Compound	Symmetry	lab value	Method	Remark	Formation enthalpy [eV per atom]
η-Cu2In	-	formation enthalpy = -24 kJ/mol (η)	PBE	doubtful: it includes the strain energy of another functional's geometry	0.13
LiCaAgAl	#216	-	r2SCAN	doubtful: it includes the strain energy of another functional's geometry	-0.14
Sn3As4	#176	-	r2SCAN	-	0.15
Hf2TiSiO8	#119	-	PBE	-	-3.26